Formula & Case & Method & Width 2ξ of the hyperbolic-tangent domain wall profile [Å] \\
\hline
180° domain wall on (11-20) in R3c LiTaO3 & Y-oriented 180° wall, strained biaxially by -3% normal to the polar axis & DFT (PBEsol) & 2.7 \\